DFT results

formula; case; functional; remark; shift of the vacuum level from the unmodified surface (against the potential deep in the slab) [eV]
7.5 H/nm² adsorbed on the initially bare 4H-SiC (11-20) surface; in-plane supercell area: 1.07 nm2; RPBE//r2SCAN+rVV10; r2SCAN+rVV10 missed its lab check on level shifts; -0.52